crystal & system & method & remark & E$_{t}$ − E$_{V}$ (+1/0, ML WS$_{2}$) [eV] & (+1/0) transition level below the conduction band minimum of monolayer WS$_{2}$ [eV] & (+1/0) charge transition level above the a-HfO$_{2}$ VBM [eV] & depth of the (+1/0) defect level below the conduction band edge of amorphous HfO$_{2}$ [eV] & E$_{t}$ − E$_{V}$ (+1/-1, ML WS$_{2}$) [eV] & (+1/-1) transition level below the conduction band minimum of monolayer WS$_{2}$ [eV] \\
\hline
interstitial hydrogen close to the interface of a-HfO$_{2}$ on 1L WS$_{2}$ & d = 6.0 Å from interface 1 into a-HfO$_{2}$, bonding: 1 O (q = +1), 2 Hf (q = -1) & HSE06+D3(BJ) & one site in one model; one charge is only metastable; not converged with the cell's size; its depth differs with its charge; this method missed its lab check & 4.70 & -2.63 & 6.00 & -0.45 & 2.82 & -0.75 \\